Computed values

manganese at a Σ3 (112)[1-10] symmetrical tilt grain boundary in face-centered cubic iridium, substitutional at Ir site, 2.76 solute atoms/nm²
functional: LDA + Landauer transport
remark: the same calculation in r2SCAN missed its lab check on pure metals' clean boundaries; what a magnetic solute adds depends strongly on the functional; may not be converged
AR_↑: 1.18 fΩ m²
spin-down RA product: 1.35 fΩ m²

Mn at the Σ3 (112)[1-10] symmetric tilt grain boundary in fcc Rh, substituting for Rh, 1.41 solute atoms per nm²
functional: PBEsol + Landauer transport
remark: the same calculation in r2SCAN missed its lab check on pure metals' clean boundaries; the solute hardly binds there; the solute's site lies off the boundary plane; what a magnetic solute adds depends strongly on the functional; may not be converged
AR_↑: 0.801 fΩ m²
spin-down RA product: 0.902 fΩ m²